Computed values

At the HSE06 level, orthorhombic BeCu2GeS4 in Ama2 shows an atomic volume of 17.4 A^3/atom.
According to PBEsol, orthorhombic TaNiB in Cmcm (at 8 GPa) has an atomic volume of 10.6 A^3/atom.